First-principles data

Formula	Symmetry	System	Method	Result
Ba4Ga4SnSe12	P-421c	-	r2SCAN+rVV10	total magnetic moment per atom 0.0 μ_B/atom
Y2VO4(AsO4)	I-4m2	-	r2SCAN+U	incompressibility 139 GPa
tetragonal Cu₂BeGeS₄	#121	gap: HSE06, wavelength: 589, thickness: 500	DFT (r2SCAN)	calculated Kane energy parameter of the lowest vertical band-to-band transition 1.19 eV
Mg2HgTe3	Imm2	-	HSEsol	calculated band gap 2.0 eV